{"formula": "W at the Σ3 (112)[1-10] symmetric tilt grain boundary in fcc Rh", "case": "one solute atom per 0.71 nm²", "xc": "r2SCAN", "remark": "this method missed its lab check", "solute binding energy at the most stable site relative to a substitutional site in bulk Rh, negative if bound [eV]": 0.07}
{"formula": "zinc at the coincidence-lattice interface of rhodium (111) with the titanium-terminated (111) face of TiN", "case": "solute coverage 1 atom per 1.00 nm², 16:13 coincidence cell, 13.9° rotation, TiN strained -0.4% and -0.4%", "xc": "r2SCAN", "remark": "not checked against measurements; an idealized interface, with no sites tried inside the TiN", "solute binding energy at the most stable site relative to a substitutional site in bulk Rh, negative if bound [eV]": -0.15}